Simulation summary

rSCAN gives Ti3Cu in Pm-3m (ε_biax = +0.5% in the (110) plane) a DOS within ~0.2 eV of E_F of 1.558 states/eV per atom and a Fermi velocity averaged over the Fermi surface of 1.658 10⁵ m/s. r²SCAN+rVV10 gives NbMo2Te6 in C2/m a formation energy of -0.33 eV/atom. r²SCAN gives Sr2Bi2O7 in Imma a formation energy of -1.91 eV/atom. SOGGA predicts that Sn2PtTe6 in P-3m1 ((10-10) biaxial strain, ε_∥ = -3.6%, ε_⊥ = 0) has a DOS within ~0.2 eV of E_F of 0.481 states/eV per atom. GGA-PBEsol predicts that Cs4Ge2Cl4IBr3 in Amm2 has a formation energy of -1.51 eV/atom. r²SCAN+D3(BJ)-ATM gives SrGaAlS4 in P4/nbm an atomic volume of 23.4 Å³ per atom. GGA-PBEsol predicts that VGa in Cmcm has a theoretical density of 7.290 g/cm^3, a nearest-neighbor distance averaged over all atoms of 2.507 Å, a cell length a of 2.698 Å, a unit-cell edge length b of 9.945 Å, a c-axis length of 4.098 Å and a mean distance d_avg of the 2 nearest atoms from the Ga site of 2.514 Å. GGA-PBEsol predicts that Li7Mg5Ni4Ag2 in Cm (+0.5% biaxial strain in the (001) plane) has an atomic volume of 14.9 Å³ per atom. GGA-PBEsol gives MnFeNi6 in P4/mmm (pressure: 8 GPa) an atomic volume of 10.3 Å³ per atom. r²SCAN gives Al3P2As in Immm a DOS within ~0.2 eV of E_F of 0.286 states/eV per atom. TM predicts that CrRuFeAl in F-43m has a formation energy of -0.21 eV/atom. GGA-PBEsol predicts that Si3C2 in I-4m2 has an atomic volume of 11.6 Å³ per atom.